First-principles data

With r²SCAN, we obtain for FeIr4Ga3 [R3] a D_calc of 15.12 g/cm^3, an E_hull (compound itself excluded from the hull) of 87 meV atom⁻¹, an energy of cohesion of 5.52 eV atom⁻¹ and a N(EF) of 0.51 per eV per atom.
Calculations on orthorhombic TiRuCl7 [Pnn2, orthorhombic] with r²SCAN yield a D_calc of 2.80 g/cm^3, an E_hull (compound itself excluded from the hull) of 64 meV atom⁻¹ and an energy of cohesion of 3.53 eV atom⁻¹.
With r²SCAN, we obtain for Al3BC [P63mc] a D_calc of 2.84 g/cm^3, an E_hull (compound itself excluded from the hull) of 31 meV atom⁻¹ and an energy of cohesion of 5.08 eV atom⁻¹.
With r²SCAN, we obtain for Ir2GaAl [P4/mmm] a D_calc of 14.65 g/cm^3, an E_hull (compound itself excluded from the hull) of 16 meV atom⁻¹, an energy of cohesion of 5.89 eV atom⁻¹ and a N(EF) of 0.35 per eV per atom.
Calculations on tetragonal NbSiSb [P4/nmm, tetragonal] with r²SCAN yield a D_calc of 7.34 g/cm^3, an E_hull (compound itself excluded from the hull) of -26 meV atom⁻¹, an energy of cohesion of 4.99 eV atom⁻¹ and a N(EF) of 0.16 per eV per atom.
With r²SCAN, we obtain for tetragonal BaSr2Sn2O7 [P4_2/mnm, tetragonal] a D_calc of 6.28 g/cm^3, an E_hull (compound itself excluded from the hull) of 0 meV atom⁻¹ and an energy of cohesion of 5.24 eV atom⁻¹.
Calculations on Pd2AlBi [P4/nmm] with r²SCAN yield a D_calc of 9.77 g/cm^3, an E_hull (compound itself excluded from the hull) of 70 meV atom⁻¹, an energy of cohesion of 4.07 eV atom⁻¹ and a N(EF) of 0.35 per eV per atom.
With r²SCAN, we obtain for AgAu2Sc6Ga3O15 [P-6m2] a D_calc of 6.10 g/cm^3, an E_hull (compound itself excluded from the hull) of 19 meV atom⁻¹ and an energy of cohesion of 5.86 eV atom⁻¹.
With r²SCAN, we obtain for hexagonal ScNb3O6 [P6_322, hexagonal] a D_calc of 5.87 g/cm^3, an E_hull (compound itself excluded from the hull) of -42 meV atom⁻¹ and an energy of cohesion of 6.98 eV atom⁻¹.
Experimentally, Pd3Te2 (Rh3Te2 type, Cmcm) has a density of 9.87 g/cm³ (X-ray density, X-ray diffraction). With r²SCAN, we obtain for monoclinic Pd3Te2 [P2_1/m, monoclinic] a D_calc of 8.88 g/cm^3, an E_hull (compound itself excluded from the hull) of 85 meV atom⁻¹, an energy of cohesion of 3.68 eV atom⁻¹ and a N(EF) of 0.51 per eV per atom.
With r²SCAN, we obtain for tetragonal Ga4AlN5 [P-4m2, tetragonal] a D_calc of 5.57 g/cm^3, an E_hull (compound itself excluded from the hull) of 11 meV atom⁻¹ and an energy of cohesion of 4.71 eV atom⁻¹.
Calculations on ScPt7 [Cmmm] with r²SCAN yield a D_calc of 18.87 g/cm^3, an E_hull (compound itself excluded from the hull) of 1 meV atom⁻¹, an energy of cohesion of 6.05 eV atom⁻¹ and a N(EF) of 0.91 per eV per atom.
Calculations on tetragonal Mg4(SO4)3(SeO4) [P-4m2, tetragonal] with r²SCAN yield a D_calc of 3.48 g/cm^3, an E_hull (compound itself excluded from the hull) of 77 meV atom⁻¹ and an energy of cohesion of 4.56 eV atom⁻¹.
Calculations on Cs2KLi2SiSe2 [P-42m] with r²SCAN+rVV10 yield a D_calc of 3.56 g/cm^3, an E_hull (compound itself excluded from the hull) of 43 meV atom⁻¹ and an energy of cohesion of 3.06 eV atom⁻¹.
Calculations on monoclinic Ag2BiCu4O8 [C2/m, monoclinic] with r²SCAN yield a D_calc of 6.18 g/cm^3, an E_hull (compound itself excluded from the hull) of 91 meV atom⁻¹, an energy of cohesion of 3.71 eV atom⁻¹ and a N(EF) of 0.09 per eV per atom.
With r²SCAN+rVV10, we obtain for tetragonal MgCd3Te4 [I-42m, tetragonal] a D_calc of 5.28 g/cm^3, an E_hull (compound itself excluded from the hull) of 2 meV atom⁻¹ and an energy of cohesion of 2.62 eV atom⁻¹.